DFT results

gamma-AlTi, at p = 8 GPa | PBEsol (remark: without LO-TO splitting) | highest optical phonon frequency at Γ 347 1/cm
trigonal AlBNP [P3m1, #156], biaxially strained by +1.6% in the (0001) plane | PW91 | E_strain 7.542 meV/atom | mean biaxial stress (tension positive) 6.182 GPa